LDA predicts that rhombohedral LaGaO3 in R-3c has a conduction-band effective mass of 0.49 m_0.

vdW-DF3-opt2 gives a (0 0 1) slab of ordered Ga0.5Al0.5Cl2 in #14 (4.7 Å film) a VBM depth below vacuum of 7.2 eV.

r2SCAN gives a Si-on-C substitution (site 2 of 2) in C3N4Ti8 in #12 (1 in 6) an a-axis lattice constant of 8.634 Å, a b of 8.657 Å, a c lattice constant of 6.107 Å, an average distance from the impurity site to the 6 nearest atoms of 2.300 Å and a relative change in mean atomic volume of 4.219 %.

PBEsol+D3 predicts that ordered Cd0.6Zn0.4S in #8 has a calculated largest spacing between adjacent energy levels near the Fermi level of 1.111 eV and a calculated highest occupied to lowest unoccupied eigenvalue gap of 1.111 eV.

LDA predicts that the (110) surface of PdAg2GaF6 in P-1 (12.9 Å film) has a calculated Eg of 0.0 eV.

r2SCAN predicts that Sc3Hf2ZrIr6 in Cmmm has a mean bond length at the Zr site for 14-fold coordination of 3.001 Å.

rev-vdW-DF2 gives HgPbSn2Te4 in #10 (remark: doubtful: it includes the strain energy of another functional's geometry) a formation enthalpy of -0.2 eV/atom.

PBEsol gives a neutral La vacancy in LaNi4Si in #65 (36-atom cell, from the pure elements) a formation energy of 4.3 eV.